First-principles data

crystal & symmetry & case & method & remark & result \\
\hline
Fe$_{5}$Ni$_{6}$Ge & Immm & (001) surface plane, 15.7 Å thick & DFT-PBEsol & - & electron work function 4.74 eV \\
Ti2TaNi2Al5 & P4/mbm & (101) surface, 7.1 Å film & DFT-r2SCAN & - & average nearest-neighbor distance ⟨d$_{NN}$⟩ 2.437 Å; geometric slab thickness excluding atomic radii 6.455 Å; minimum atomic pair distance r$_{min}$ 2.289 Å \\
LaScB2O6 & R-3 & Ba substituting for La, 1 in 4 & DFT-HSE06 & - & calculated widest gap in the density of states around E$_{F}$ 6.335 eV; calculated E$_{LUMO}$ − E$_{HOMO}$ 0.000 eV; net spin magnetic moment per cell 1 μ_B; maximum local spin moment 0.090 μ_B \\
L12 FePt$_{3}$ & Pm-3m & $\mathrm{Hf_{Pt}}$, 1 out of 24 & DFT-HSE06 & not the ground state; doubtful & net spin magnetic moment per cell 36.69 μ_B \\
KHBr$_{2}$ & I4/mcm & (100) surface plane, 10.9 Å thick & SCAN & doubtful: it includes the strain energy of another functional's geometry & surface energy γ 0.13 J m⁻² \\
Mg$_{3}$La$_{3}$PdAu$_{2}$ & P-62m & - & DFT-PBEsol & - & C$_{33}$ 82.17 GPa; C$_{44}$ 30.87 GPa; Voigt-Reuss-Hill Poisson ratio ν$_{VRH}$ 0.365; longitudinal sound velocity v$_{l}$ (polycrystalline) 3.470 km/s; v$_{t}$ (polycrystal) 1.602 km/s; elastic-constant Debye temperature T$_{D}$ 186.0 K \\
Heusler-type Mn$_{3}$Si & - & - & PBEsol+DMFT & - & max. long-lived d moment (PM state) 2.225 μ_B; largest instantaneous d-shell moment m$_{inst}$ 2.699 μ_B \\
Na$_{4}$SnSe$_{4}$ & P-42$_{1}$c & (001) surface plane, 14.5 Å thick & WC & doubtful: it includes the strain energy of another functional's geometry & surface energy γ 0.36 J m⁻² \\
HfAg$_{3}$ & P4/nmm & - & DFT-r2SCAN & - & density of states N(E) averaged over approximately E$_{F}$ ± 0.4 eV 0.329 states/eV per atom \\
famatinite Cu3SbS4 & I-42m & Au substituting for Sb, 1 in 4 & vdW-DF3-opt2 & - & density of states N(E) averaged over approximately E$_{F}$ ± 0.4 eV 0.415 states/eV per atom \\
HfZr$_{2}$Se$_{3}$Te$_{3}$ & P3m1 & $\mathrm{Bi_{Te}}$ (site 3 of 3), 1 out of 12 & rVV10 & - & substitutional energy 1.46 eV \\
CaAu$_{2}$In & P6$_{3}$/mmc & (10-10) surface plane, 12.2 Å thick & optB88-vdW & - & density of states N(E) averaged over approximately E$_{F}$ ± 0.2 eV 0.508 states/eV per atom \\
RbKZn$_{2}$P$_{2}$ & P-3m1 & (11-20) surface plane, 6.1 Å thick & HSE12 & doubtful: it includes the strain energy of another functional's geometry & surface energy γ 0.53 J m⁻² \\
NbIr2Cu & - & (100) film, about 8 Å thick ({110} on the underlying tetragonal axes), with Zn for the outermost Cu & DFT-PBEsol & - & electron work function 4.77 eV \\
TaIrSi & Pnma & neutral Ir-on-Si antisite, 24-atom cell, from the pure elements & DFT-HSE06 & doubtful: it includes the strain energy of another functional's geometry & formation enthalpy 2.50 eV \\
La2Cl5At & Pm & neutral Cl vacancy (site 5 of 5), 32-atom cell, from the pure elements & r2SCAN+D3(BJ)-ATM & doubtful: it includes the strain energy of another functional's geometry & formation enthalpy 4.40 eV \\